First-principles data

| Compound | Symmetry | Theory | Remark | Top optical phonon [cm⁻¹] |
|---|---|---|---|---|
| tetragonal LaPtBN | P4/nmm, no. 129 | GGA-PBEsol | without LO-TO splitting | 1061 |